Ba2AgO6I (R-3), neutral Ba vacancy, 40-atom cell by r2SCAN (remark: doubtful: the moment doesn't fit the electron count, so bands are partly filled on this k-mesh) => computed largest spacing between adjacent energy levels near the Fermi level 1.085 eV, computed E_LUMO − E_HOMO 0.000 eV